Calculated properties

rev-vdW-DF2//r²SCAN+rVV10 run on amorphous WO3 with 4.1 × 10¹⁴ OH/cm² (model of W native oxide), inhibitor layer of pyridine (bound by pyridine + H* → C5H6N*), 1.46 nm² cell (remark: r2SCAN+rVV10 missed its lab check on layers' densities and losses; one more molecule would fit; one patch of a glass that a learned potential made; this layer may not form) finished: saturation coverage, until sites run out or further molecules gain over 0.5 eV less than the first = 1.4 molecules per nm²
ωB97M-V//r²SCAN+rVV10 run on (101) surface of α-cristobalite SiO2 with 4.9 single Si-OH groups per nm², inhibitor layer of (dimethylamino)trimethylsilane (bound by SiMe3(NMe2) + H* → SiC3H9* + C2H7N), 1.63 nm² cell (remark: r2SCAN+rVV10 missed its lab check on layers' densities and losses) finished: saturation coverage, until sites run out or further molecules gain over 0.5 eV less than the first = 2.5 molecules per nm²
RPBE//r²SCAN+rVV10 run on clean W(110), inhibitor layer of 1,2,4-triazole (bound by triazole → C2H3N3*), 1.48 nm² cell (remark: r2SCAN+rVV10 missed its lab check on layers' densities and losses; sensitive to the site) finished: saturation coverage, until sites run out or further molecules gain over 2.5 eV less than the first = 3.4 molecules per nm²
optB88-vdW//r²SCAN+rVV10 run on bare TiN(100) slab, inhibitor layer of acetylacetone (enol) (bound by Hacac → C5H7O2* + ½ H2), 1.78 nm² cell (remark: r2SCAN+rVV10 missed its lab check on layers' densities and losses; its electronic state is in doubt) finished: saturation coverage, until sites run out or further molecules gain over 1.5 eV less than the first = 3.4 molecules per nm²
rev-vdW-DF2//r²SCAN+rVV10 run on amorphous Si3N4 surface with 4.3 NH2 nm⁻² and 4.3 NH nm⁻², inhibitor layer of butyltrihydroxysilane (bound by Si(nBu)(OH)3 + NH2* → SiC4H11O3* + NH3), 1.16 nm² cell (remark: r2SCAN+rVV10 missed its lab check on layers' densities and losses; one patch of a glass that a learned potential made; the slab has a lower form) finished: saturation coverage, until sites run out or further molecules gain over 0.5 eV less than the first = 3.4 molecules per nm²
r²SCAN+rVV10 run on a-HfO2 with a surface OH coverage of 6.7 per nm², inhibitor layer of butyl(dimethylamino)dimethylsilane (bound by SiMe2(nBu)(NMe2) + H* → SiC6H15* + C2H7N), 1.19 nm² cell (remark: this method missed its lab check on layers' densities and losses; one patch of a glass that a learned potential made) finished: saturation coverage, until sites run out or further molecules gain over 0.7 eV less than the first = 2.5 molecules per nm²
r²SCAN+rVV10 run on a-Al2O3 with a surface OH coverage of 7.2 per nm², inhibitor layer of dichlorodimethylsilane (bound by SiMe2Cl2 + H* → SiC2H6Cl* + HCl), 1.11 nm² cell (remark: this method missed its lab check on layers' densities and losses; one patch of a glass that a learned potential made; the slab has a lower form) finished: saturation coverage, until sites run out or further molecules gain over 1.0 eV less than the first = 3.6 molecules per nm²
r²SCAN+rVV10 run on amorphous MoO3 with 4.1 OH/nm² (model of the native oxide on Mo), inhibitor layer of (dimethylamino)trimethylsilane (bound by SiMe3(NMe2) + H* → SiC3H9* + C2H7N), 1.46 nm² cell (remark: this method missed its lab check on layers' densities and losses; one patch of a glass that a learned potential made) finished: saturation coverage, until sites run out or further molecules gain over 0.6 eV less than the first = 2.7 molecules per nm²